First-principles data

At the DFT (PBEsol) level, ordered Mg0.75Zn0.25SiAs2 (No. 1) shows a me* of 0.15 m0.

According to optB88-vdW, Si2GeO6 (No. 5) (+1% [010] uniaxial strain) has a me* of 0.53 m0.

According to PBE+D3(BJ), WSSe (P3m1) (+1.5% uniaxial strain along [11-20], other dimensions held) has a me* of 0.43 m0.

According to DFT (PBEsol), InAlS3 (No. 148) has a me* of 0.14 m0.

According to DFT (PBEsol), a sheet of Hf4SnSe10 (remark: doubtful: the gap is so narrow that the bands may be inverted) has a me* of 0.28 m0.

At the DFT (PBEsol) level, rutile-type CaBr2 (P42/mnm) (-2% uniaxial strain along [110]) shows a me* of 0.69 m0.

According to DFT (PBE), Mg2ZnO3 (P-3m1) (+3% uniaxial strain along [0001], other dimensions held) has a me* of 0.29 m0.

According to r2SCAN meta-GGA, a nanosheet of W3S5Se (uniaxially strained by +1.5% along a shortest lattice vector) has a me* of 0.29 m0.

According to DFT (PBE), ordered AgCl0.8Br0.2 (No. 139) has a me* of 0.26 m0.

At the DFT (PBEsol) level, ordered Hf0.75Zr0.25O2 (No. 115) (+1.5% equibiaxial strain in (100), other strain components zero) shows a me* of 0.98 m0.

At the DFT (PBEsol) level, ordered Sn1.5Ge1.5N4 (No. 166) ((0001) in-plane biaxial strain of +0.75%) shows a me* of 0.12 m0.

According to DFT (PBE), m-zirconia (shear strain of +1.2% between the [010] and [001] directions) (remark: doubtful: the differences between the cells may be largely numerical noise or rounding) has a me* of 1.65 m0.

At the DFT (PBE) level, In2GaAl3N6 (No. 156) shows a me* of 0.17 m0.

According to r2SCAN meta-GGA, cubic scandium oxide has a me* of 1.13 m0.

According to LAK, ordered Sn0.5Si0.5O2 (No. 187) has a me* of 0.57 m0.

At the DFT (PBEsol) level, CdZnSe2 (Cm) (-2.4% biaxial strain in the (001) plane) shows a me* of 0.07 m0.

According to DFT (PBE), ordered In0.25Ga0.625Al0.125N (No. 8) ((100) in-plane biaxial strain of +1.5%) has a me* of 0.12 m0.

At the DFT (PBE) level, ScSi2NbO8 (No. 119) ((001) in-plane biaxial strain of +1.2%) (remark: doubtful) shows a me* of 2.14 m0.

According to mBJ, Ge2CO6 (No. 21) (at the lattice parameters of Si2CO6) has a me* of 0.60 m0.

At the DFT (PBE) level, Ba2SnTiO6 (No. 123) ((110) in-plane biaxial strain of -1%) (remark: doubtful) shows a me* of 0.42 m0.

According to DFT (PBE), Al2AsSb (R3m) (-1.6% biaxial strain in the (0001) plane) has a me* of 0.10 m0.

At the DFT (PBEsol) level, Mg3SeTe2 (Imm2) shows a me* of 0.18 m0.

According to DFT (PBE), rock-salt barium selenide (No. 225) (under an applied pressure of 1.5 GPa) has a me* of 0.40 m0.

According to DFT (PBEsol), CuAlMo2O8 (No. 3) (remark: doubtful) has a me* of 1.45 m0.

According to DFT-LDA, SnSi2C3 (No. 119) ((001) in-plane biaxial strain of -2.4%) has a me* of 0.28 m0.

At the r2SCAN meta-GGA level, hexagonal boron nitride (-2% [11-20] uniaxial strain) shows a me* of 0.56 m0.

At the r2SCAN+D3(BJ) level, ordered W0.5Mo0.5SeTe (No. 187) shows a me* of 0.44 m0.

According to DFT (PBE), tetragonal strontium zirconate has a me* of 0.70 m0.

According to PBE+D4, Mg2Cl3Br (P3m1) has a me* of 0.36 m0.

At the GFN1-xTB (tight binding) level, SnSi6C7 (R3m) shows a me* of 0.74 m0.

At the DFT (PBEsol) level, Lu2ScAlO6 (No. 87) shows a me* of 0.92 m0.

According to DFT (PBEsol), a sheet of WMoS4 (+2% uniaxial strain in its plane, at right angles to a shortest lattice vector, other dimensions held) has a me* of 0.37 m0.